DFT results

crystal & symmetry & case & functional & result \\
\hline
K$_{3}$As$_{2}$Br$_{9}$ & P-3m1, #164 & - & r2SCAN+rVV10 & m$_{h}$ (∥ ab) 2.3 m_e; m$_{h}$* along c 0.48 m_e \\
CrLaTe$_{3}$ & Pnma, #62 & - & r2SCAN+rVV10 & m$_{h}$* (∥ b) 0.36 m_e; a-axis hole effective mass 0.67 m_e; m$_{h}$* along c 0.74 m_e \\
SnY$_{2}$Te$_{4}$ & C2/m, #12 & - & r2SCAN+rVV10 & elastic shear modulus 18.3 GPa; modulus of elasticity in tension 46.9 GPa; Poisson's ratio σ 0.28; ρ 5.46 g/cc; hydrostatic bulk modulus 35.2 GPa; A^U 0.15 \\
KSb(PO4)2 & R-3 & - & DFT-r2SCAN & average K Bader charge 0.91 e; average Sb Bader charge 3.25 e; average P Bader charge 3.88 e; average O Bader charge -1.49 e \\
PaLa$_{2}$NaSe$_{6}$ & R3, #146 & - & r2SCAN+rVV10 shifted to the HSE06 gap & refractive index in the long-wavelength limit 2.44; high-frequency dielectric constant 5.96; refractive index at a wavelength of 589 nm 2.64; static electronic birefringence 0.022; optical birefringence at 589 nm 0.018; Abbe number 8.4 \\
Nb$_{2}$TiBa$_{3}$O$_{9}$ & P-3m1, #164 & - & DFT-HSE06 & maximum magnitude of the atomic-sphere moment μ(Ti) 0.14 μB \\
IrCoLaO$_{6}$ & P312, #149 & - & r2SCAN+U & conduction-band density-of-states effective mass 6.7 m_e; effective density of states in the conduction band at 300 K 4.4e+20 cm^-3; energy offset of the next same-spin conduction band 0.15 eV; hole eff. mass 11 m_e; valence-band density-of-states effective mass 14 m_e; VB effective density of states at 300 K 1.3e+21 cm^-3 \\
Rb3AgGe4 & Pmmn & - & DFT-r2SCAN & formation energy relative to the convex hull 0.0 meV per atom; E$_{coh}$ 2.82 eV/atom; ρ 4.05 g/cc \\
CrFrN$_{2}$ & Fd-3m, #227 & - & DFT-r2SCAN & volume per atom 17.6 A^3/atom \\
MoZn13 & C2/m & - & DFT-r2SCAN & absorption cross section per particle volume (C$_{abs}$/V) for a small sphere immersed in water, 400 to 700 nm 8.8 μm²/μm³; absorption cross section per particle volume (C$_{abs}$/V) for a small sphere immersed in water, 700 to 1350 nm 3.8 μm²/μm³ \\
NiFe$_{2}$Ti & P4/mmm, #123 & - & DFT-r2SCAN & reflectivity for light of wavelength 450 nm 57 %; reflectivity for light of wavelength 550 nm 61 %; reflectivity for light of wavelength 633 nm 60 %; reflectivity for light of wavelength 650 nm 60 % \\
Ra2LaMoO6 & C2/m & - & r2SCAN+U & electron effective mass 1.00 m_e \\
Sr2Rh5Ge4 & Fmmm & - & DFT-r2SCAN & V$_{zz}$(Sr) 4.83 ×10²¹ V/m²; Sr-site field-gradient asymmetry parameter 0.76; Sr quadrupolar coupling magnitude 35.6 MHz; highest ν$_{NQR}$(Sr) 5.65 MHz; V$_{zz}$(Ge) -10.4 ×10²¹ V/m²; Ge-site field-gradient asymmetry parameter 0.72 \\
RbRuF5 & C2/c & - & r2SCAN shifted to the HSE06 gap & index of refraction for b-polarized light (589 nm) 1.63; RI (589 nm, ⊥ bc plane) 1.65; n$_{c}$(589 nm) 1.83 \\
Pd$_{8}$Zr & I4/mmm, #139 & - & DFT-r2SCAN & volume per atom 15.4 A^3/atom \\
CsTlMnBr₄ & P2₁/m & - & r2SCAN+U+rVV10 & electron effective mass at 2° from the a axis 0.71 m_e; effective mass of electrons along the crystallographic b axis 0.78 m_e; m$_{e}$* at 2° from the ab-plane normal 6.0 m_e \\
Cs2CuMnCl6 & P4/nmm & - & r2SCAN+U+rVV10 & formation energy relative to the convex hull 7 meV per atom; ρ 3.88 g/cc \\
HgCu$_{2}$Cl$_{4}$ & P-42m, #111 & - & r2SCAN shifted to the HSE06 gap & refractive index perpendicular to the c axis at 589 nm 2.25; n$_{c}$(589 nm) 2.73 \\
MgCuRbSe$_{2}$ & Cmme, #67 & - & r2SCAN+rVV10 shifted to the HSE06 gap & refractive index in the long-wavelength limit 2.12; high-frequency dielectric constant 4.51; refractive index at a wavelength of 589 nm 2.22; static electronic birefringence 0.028; optical birefringence at 589 nm 0.037; Abbe number 16 \\
BiSr$_{4}$Se$_{2}$I & P2/m, #10 & - & r2SCAN+rVV10 & energy separation ΔE to the next valence band 0.58 eV \\
NaClO4·H2O & C2/c & - & DFT-HSE06 & theoretical direct gap E$_{g}$^dir 7.59 eV; bandgap calculated with spin–orbit coupling (SOC) 7.57 eV \\
Ga$_{3}$Ru$_{2}$Y$_{3}$ & Cmcm, #63 & - & DFT-r2SCAN & product of resistivity and electron mean free path along the least favourable axis 31.8 ×10⁻¹⁶ Ω m² \\
GaNi$_{3}$La$_{2}$ & Fmmm, #69 & - & DFT-r2SCAN & product of resistivity and electron mean free path along the least favourable axis 18.8 ×10⁻¹⁶ Ω m² \\
BiSn$_{4}$ & P2$_{1}$/c, #14 & Mössbauer hyperfine parameters of 119Sn & r2SCAN+rVV10 & ⟨δ⟩ relative to CaSnO$_{3}$ or SnO$_{2}$ 2.71 mm/s \\